Computed values

When ordered Hf0.5Ti0.5GeSi in #22 is calculated with r2SCAN+SOC (remark: doubtful: it includes the strain energy of another functional's geometry), the formation energy is -0.41 eV atom⁻¹. When Sc2GaBAl4N8 in #119 is calculated with LDA (remark: doubtful: it includes the strain energy of another functional's geometry), the formation energy is -1.43 eV atom⁻¹. When ScTaO4 in P-1 is calculated with PBEsol, the formation energy is -3.29 eV atom⁻¹. When ZrGa2-type TiAl2 is calculated with PBE, the formation energy is -0.43 eV atom⁻¹. When Mn2CoPtNi12 in #139 is calculated with MACE-MPA-0 (machine-learned potential), the formation energy is -0.06 eV atom⁻¹. We ran PET-OMat-S (machine-learned potential) on vacancy-ordered double perovskite Rb2ZrCl6 and found that its formation energy is -2.16 eV atom⁻¹. We ran PET-OMat-S+D3(BJ) (machine-learned potential) on BiNbS2Se2 in #6 and found that its formation energy is -0.58 eV atom⁻¹. When Au2As3 in #12 is calculated with SCAN (remark: doubtful: it includes the strain energy of another functional's geometry), the formation energy is -0.09 eV atom⁻¹.